Calculated properties

1. gas-phase reaction TaMe5 → TaMe4 + Me: a collision-limit estimate on CCSD(T)//PBE0-D3(BJ) (remark: not checked against measurements) upper-bound log10 k(p→∞) at 200 °C, with k in s⁻¹ -7.2, upper-bound log10 k(p→∞) at 300 °C, with k in s⁻¹ -2.6, upper-bound log10 k(p→∞) at 400 °C, with k in s⁻¹ 0.5
2. InAlP2 (P-4m2) doped with beryllium to 3.4×10²⁰ cm⁻³ (3.12% of the aluminum sites), chemically ordered alloy, periodic neutral impurities, r2SCAN lattice of the undoped host, spin-orbit coupling neglected: LAK on r2SCAN geometries (remark: not checked against measurements) hole Fermi energy (Ev − EF) with the acceptors replaced by host atoms and their holes compensated by jellium 0.141 eV
3. tetragonal ruthenium dioxide (P42/mnm, tetragonal), B bound to the Ru vacancy, nearest neighbors of B: 3 O: r2SCAN meta-GGA (remark: run without spin, though r2SCAN would give the crystal moments) minimum B-O distance 1.38 Å, off-center displacement of B from the vacancy at the nearest ideal Ru site 1.03 Å
4. OH⁻-induced splitting of SiF3-Ge(SiH3)3 (SiGe model cluster) at its Si–Ge bond under aqueous conditions, 3 additional explicit water molecules, 1 M etchant, associative mechanism: ωB97M-V/C-PCM//B3LYP-D4 (remark: this method missed its lab check) ΔG for forming the first intermediate, an adduct, from the separate reactants at 25 °C -79.8 kJ/mol, ΔG(isolated reactants → transition state 2) for cleavage of the Si–Ge bond at 25 °C -57.5 kJ/mol, free energy of intermediate 2, with the bond cleaved and a new group on the centre, relative to the isolated reactants at 25 °C -71.7 kJ/mol, G(TS3, Si-O forming) − G(separated reactants) at 25 °C -62.8 kJ/mol, Gibbs energy at 25 °C of the third reaction intermediate (bond broken, new group bonded to the center) minus that of the separated reactants -71.0 kJ/mol, Gibbs energy of the fourth intermediate relative to the separated reactants, with the bond broken and a new group on the center, 25 °C -60.3 kJ/mol
5. ZB gallium arsenide, copper-on-gallium substitution paired with lithium at an interstitial site, ground-state structure at each charge state q: r2SCAN meta-GGA isotropic elastic dipole in charge state -1 with the Fermi level at the VBM (positive for lattice expansion) 0.5 eV
6. hexagonal lanthanum oxide, iron-on-lanthanum substitution, charge +3, spin 2, about C1 symmetry, nucleus: La with 7 O at 2.32 to 2.79 Å, 3.44 Å from the atom with the most spin: r2SCAN on HSE06 geometries (remark: this charge is never the stable one; a lower, rearranged state exists) spin density integrated over the atom's Voronoi cell 0.006 electrons
7. a single O adatom on Os(0001): transition-state theory on PBEsol with r2SCAN+rVV10's prefactor (remark: the same calculation in r2SCAN+rVV10 missed its lab check on barriers) single-path hopping rate in the most favourable direction at 25 °C 2.9 s⁻¹, single-path hopping rate in the most favourable direction at 100 °C 990 s⁻¹, single-path hopping rate in the most favourable direction at 250 °C 760000 s⁻¹, single-path hopping rate in the most favourable direction at 400 °C 3.1e+07 s⁻¹
8. amorphous Ga-Zn oxide (Ga:Zn = 5:1), O atom (bonded to 3 Ga and 1 Zn; 3.02 Å from the defect) at interstitial H (charge -1; as H on metal; nearest metals Ga at 1.6 Å, Ga at 2.7 Å, Ga at 3.2 Å, Ga at 3.2 Å and Zn at 3.4 Å): HSE06 on r2SCAN geometries (remark: such values missed their lab check; a learned potential made the glass; usually not the lowest form at this charge; includes a lasting rearrangement of the glass) nuclear quadrupole coupling constant C_Q of ¹⁷O 3.54 MHz
9. C vacancy with added 3 H near the interface of SiO2 on the polar faces of 4H-SiC, 3.8 Å deep in 4H-SiC, interface 1, Si-face (0001) 4H-SiC/SiO2: TASK (remark: one site in one model; one charge is only metastable; the same calculation in HSE06 missed its lab check) Et − Ev (+3/+1), 4H-SiC -0.47 eV, Et − Ev (+2/+1), 4H-SiC -1.63 eV
10. elementary step MoOBr2* + * → MoOBr* + Br* on Mo5Si3(110) with Si termination: harmonic transition-state theory on r2SCAN+rVV10//rev-vdW-DF2 (remark: the same calculation in rev-vdW-DF2 missed its lab check on barriers) log10 kf(200 °C) in s⁻¹ 1.8, log10 kf(300 °C) in s⁻¹ 3.9, log10 kf(400 °C) in s⁻¹ 5.3, log10 of the reverse rate coefficient in s⁻¹ per surface site at 300 °C, for unit coverages of the reacting species 2.7
11. a-InZnO (In:Zn = 2:1), O atom (bonded to 3 In and 1 Zn; 3.15 Å from the defect) at interstitial H (charge +1; as a hydroxyl; nearest metals Zn at 2.4 Å, In at 2.6 Å, In at 2.8 Å, In at 2.8 Å and In at 3.4 Å): r2SCAN meta-GGA (remark: such values missed their lab check; a learned potential made the glass; includes a lasting rearrangement of the glass) nuclear quadrupole coupling constant C_Q of ¹⁷O -3.27 MHz, EFG asymmetry parameter η 0.89
12. non-crystalline In–Ga–Zn oxide with [In]:[Ga]:[Zn] = 3:2:1, O atom (neighbours Ga at 1.83 Å (which has 4 O), In at 2.10 Å (6 O), In at 2.20 Å (6 O)), no defects, quench #2, broadening = 1 eV, energy calibrated to expt. ZnO peak: r2SCAN with a full core hole (remark: not checked against measurements; a learned potential made the glass) O K-edge absorption cross section at the 1st of 3 peaks 1.00 Mb, O K-edge absorption cross section at the 2nd of 3 peaks 1.03 Mb, O K-edge absorption cross section at the 3rd of 3 peaks 0.49 Mb